Simulation summary

Formula; Symmetry; Case; Method; Remark; Result; experimental value
BaMg₆Zn₄; P-6m2, no. 187; neutral native Mg interstitial (Mgᵢ), supercell of 33 atoms; OFR2; -; electronic DOS in a window of about ±0.4 eV centered on the Fermi energy 0.379 states/eV per atom; -
MoAl₄; Cm, no. 8; Zn-for-Al substitution (Zn(Al)) (site 1 of 7), 1/24 substitution; HSE06; -; electronic DOS in a window of about ±0.4 eV centered on the Fermi energy 0.286 states/eV per atom; -
Y₄PtGa₁₂; Im-3m, no. 229; Al-for-Ga substitution (Al(Ga)) (9-fold site), 1/24 substitution; r²SCAN; -; "unit-cell edge length a 8.574 Å; ⟨dNN⟩ (dopant site, 9-fold coordination) 2.873 Å; change in average atomic volume 0.067 %"; -
CsGaH4; Pnma; (100) surface, 14.8 Å film; vdW-DF3-opt2; doubtful: the cells may differ in a second way, such as a distortion that only some of them made, so their differences needn't come from the stated change; calculated band gap Eg 4.46 eV; -
Sr₂Ga₃; Fdd2, no. 43; (100) slab, d_slab = 13.0 Å; HSE06; doubtful: it includes the strain energy of another functional's geometry; surface energy σ 0.70 J m⁻²; -
Ba2MgUO6; Fm-3m; N substituting for O, 1 in 18; PBEsol; -; "total magnetization of the cell 1 Bohr magnetons; maximum local spin moment 0.300 Bohr magnetons"; -
YAgSeTe; Cmm2; neutral Ag vacancy, 32-atom cell, from the pure elements; PBEsol; -; E_form 0.77 eV; -
chalcopyrite CdSiAs₂; -; Ru-for-Cd substitution (Ru(Cd)), 1/10 substitution; r2SCAN+D3(BJ); -; "total magnetization of the cell 2 Bohr magnetons; maximum local spin moment 1.139 Bohr magnetons"; -
ScIn₃Al₄N₈; P3m1, no. 156; Ge-for-In substitution (Ge(In)) (site 3 of 3), 1/9 substitution; r²SCAN; -; "unit-cell edge length a 3.292 Å; unit cell dimension c 21.53 Å; ⟨dNN⟩ (dopant site, 4-fold coordination) 1.870 Å; change in average atomic volume -1.463 %"; -
Sr₄CuNi₃Ge₂Si₂; Fmm2, no. 42; -; PBEsol; -; cell volume per atom 22.6 Å³ per atom; -
BaSrLa2V2O8; Amm2; -; r²SCAN; -; cell volume per atom 13.9 Å³ per atom; -
beta-Y₂Si₂O₇; C2/m, no. 12; Ti-for-Si substitution (Ti(Si)), 1/6 substitution; r2SCAN+rVV10; -; "calculated maximum gap around the Fermi energy 5.071 eV; calculated E_gap (HOMO-LUMO) 5.071 eV"; -
Pt₅Cu; P4/mmm, no. 123; (110) slab, d_slab = 5.8 Å; LDA; doubtful: it includes the strain energy of another functional's geometry; surface energy σ 2.43 J m⁻²; -
Zn₇Al; I4/mmm, no. 139; (100) slab, d_slab = 7.7 Å; r²SCAN; -; surface energy σ 1.10 J m⁻²; -
Cu₂ZnSiSe₄; Pmn2₁, no. 31; Bi-for-Si substitution (Bi(Si)), 1/4 substitution; PBEsol; doubtful; "total magnetization of the cell 0.445 Bohr magnetons; maximum local spin moment 0.046 Bohr magnetons"; -
Cu₂ZnSiS₂Se₂; C2, no. 5; I-for-S substitution (I(S)), 1/8 substitution; HSE06; -; "calculated maximum gap around the Fermi energy 0.806 eV; calculated E_gap (HOMO-LUMO) 0.620 eV; total magnetization of the cell 1 Bohr magnetons; maximum local spin moment 0.240 Bohr magnetons"; -
Ga2AlNP2; Cm; neutral P interstitial, 36-atom cell, from the pure elements; r²SCAN; doubtful: it includes the strain energy of another functional's geometry; E_form -1.92 eV; -
IrRu₃O₈; R-3, no. 148; -; PBEsol; -; E_f -1.03 eV per atom; -
ZrGaAl2; I4/mmm; neutral Ga-on-Al antisite, 36-atom cell; PBEsol+SOC; -; electronic DOS in a window of about ±0.4 eV centered on the Fermi energy 0.329 states/eV per atom; -
In2TeSe; P63mc; sheet, 2 layers; vdW-DF2; -; cleavage energy Ecl 0.23 J m⁻²; -
TbSeO₃Cl; Pnma, no. 62; (010) slab, d_slab = 7.0 Å; SevenNet-0 (machine-learned potential); -; surface energy σ 0.33 J m⁻²; -
AlOCl; Pca2₁, no. 29; nanosheet, thickness of 2 layers; rMS-RPBEl; -; electron affinity 3.19 eV; -
SnGeZrF₈; Cm, no. 8; -; rev-vdW-DF2; -; cell volume per atom 16.6 Å³ per atom; -
GaAl₃N₃As; P3m1, no. 156; (11-20) slab, d_slab = 6.5 Å; r2SCAN+D3(BJ)-ATM; -; electron affinity 3.59 eV; -
cubic perovskite SrFeO₃; Pm-3m, no. 221; -; SCAN+rVV10; -; "electronic DOS in a window of about ±0.4 eV centered on the Fermi energy 0.176 states/eV per atom; spin polarization near EF 3.72 %; maximum local spin moment 3.312 Bohr magnetons"; ordered moment 2.7 μB (cubic perovskite, for Fe, 77 K, stoichiometric, helical order)
Sc₄S₃; Cmmm, no. 65; -; PBEsol; -; electronic DOS in a window of about ±0.4 eV centered on the Fermi energy 0.517 states/eV per atom; -
Pd₉NiSn₂; P4/mmm, no. 123; Pb-for-Sn substitution (Pb(Sn)), 1/4 substitution; WC; doubtful: it includes the strain energy of another functional's geometry; substitution energy E_sub 1.05 eV; -
Ca₂In₂Bi₃; C2/m, no. 12; (110) slab, d_slab = 8.7 Å; PBEsol; -; work function φ 3.50 eV; -
In₂Cu₂Hf₂SeS₅; Pm, no. 6; -; HSE06; doubtful: it includes the strain energy of another functional's geometry; mixing enthalpy with respect to P21/m InCuHfSe₃ and P21/m InCuHfS₃ 8.381 meV atom⁻¹; -
LiZn₂GaO₄; I-42m, no. 121; -; PBEsol+D3(BJ); -; "calculated maximum gap around the Fermi energy 1.776 eV; calculated E_gap (HOMO-LUMO) 1.776 eV"; -
VNiSi; Pnma, no. 62; (100) slab, d_slab = 8.9 Å; PET-OMat-S (machine-learned potential); -; surface energy σ 2.92 J m⁻²; -
Ga2Al2N3P; R3m; Ge substituting for Al (3-fold site), 1 in 8; PBEsol; -; electronic DOS in a window of about ±0.4 eV centered on the Fermi energy 0.161 states/eV per atom; -